Calculated properties

GGA-PBEsol run on cubic InMo4Ti (F-43m) finished: bulk modulus B = 196 GPa